Computed values

We ran r2SCAN+rVV10 on Cs$_4$Mg$_7$Ge$_6$Sb$_{10}$ (R3c) and found that its bulk modulus is 38 GPa.